First-principles data

When the gas-phase protolysis SiH(N(CH3)2)3 + HI → SiI(N(CH3)2)3 + H2 is calculated with ωB97X-D3(BJ), the Si–H bond distance (reacting bond, first reactant) is 1.49 angstrom, the Mayer bond order of the reacting Si-H bond in the first reactant is 0.97, the q(Si) (Hirshfeld, reactant 1) is 0.41 e, the H–I bond length (reacting bond, second reactant) is 1.61 angstrom and the H–I Mayer bond order in the second reactant (reacting bond) is 0.99.